At the PBEsol level, osbornite (TiN) (remark: without LO-TO splitting) shows a top optical phonon of 535 cm⁻¹.